Computed values

Calculations on the (001) facet of Cs$_{2}$MnSnTe$_{4}$ (Fddd) (12.7-Å-thick slab) with HISS yield a highest spin magnetic moment among all atomic sites of 4.596 μ_B.

Calculations on a neutral Li vacancy in LiSr2AgO4 (P4/mmm) (32-atom cell) with PBE0 yield a theoretical largest gap near E$_{F}$ of 2.009 eV, a theoretical HOMO-LUMO energy gap ΔE$_{HL}$ of 0.761 eV, a cell spin magnetic moment of 1 μ_B and a highest spin magnetic moment among all atomic sites of 0.170 μ_B.